{"compound": "PtF6/(CH3)3CNH2 thermal ALD process for Pt on Pt(111)", "system": "doses: 10 Pa for 2 s then 100 Pa for 10 s, with 5 s purges", "method": "a mean-field microkinetic model on optB88-vdW//rev-vdW-DF2 (worse than guessing on published processes)", "remark": "this model missed its lab check; no growth of Pt; that may be false, as this functional puts deposition too far uphill", "net Pt growth per cycle (200 °C) [atoms/nm²]": 0.00}